Simulation summary

formula & system & method & remark & result \\
\hline
aluminum nitride & complex formed by hydrogen in an interstitial position and substitutional yttrium on the aluminum site, charge 0, spin 1/2, about Cs symmetry, nucleus: Al with 4 N at 1.88 to 1.89 Å, 3.9 Å from the atom with the most spin, mean of 2 alike & HSE06 & this charge is never the stable one & quadrupole coupling eQVzz/h of ²⁷Al 1.61 MHz; field-gradient asymmetry η 0.67; net spin on the atom (in its Voronoi cell) 0.014 electrons; net s spin on the atom (in its PAW sphere) 0.003 electrons; net p spin on the atom (in its PAW sphere) 0.007 electrons; net d spin on the atom (in its PAW sphere) 0.002 electrons \\
alpha-alumina & complex formed by substitutional zirconium on the aluminum site and substitutional silicon on the aluminum site, charge +1, spin 1/2, about C1 symmetry, nucleus: Al with 6 O at 1.84 to 1.98 Å, 3.66 Å from the atom with the most spin & HSE06 & this charge is never the stable one; the sign means little, as η is near 1 & quadrupole coupling eQVzz/h of ²⁷Al -2.60 MHz; field-gradient asymmetry η 0.92 \\